{"formula": "HfW₃C₂", "sg": "P6₃/mmc", "case": "biaxial ε∥ = +1%, (0001) plane", "xc": "WC", "density of states within about 0.4 eV of the Fermi energy [states/eV per atom]": 0.751, "strain energy [meV per atom]": 3.312, "half-trace of the in-plane stress tensor (compression negative) [GPa]": 3.976}
{"formula": "HfWO₄", "sg": "Pc", "case": "at 7.5 GPa", "xc": "DFT (r2SCAN)", "density of states within about 0.4 eV of the Fermi energy [states/eV per atom]": 0.299}